First-principles data

PBEsol ΔSCF on r2SCAN+rVV10 geometries gives a surface Al atom (bonded to 3 O, and to Cl of the adsorbate; 0.5 Å above the adsorbate-free surface's top heavy atom) beside the adsorbed product of the step SiMe3Cl → SiMe3* + Cl* on clean α-Al2O3(0001) (surface coverage 0.73 nm⁻²) (remark: its lab check passed, but had no case like this; its calibration, in a metal, may not carry over; the product may have lower forms) a core-level Al 2p3/2 binding energy (from the vacuum level of the adsorbate-free surface, calibrated to one measured line) of 77.80 eV.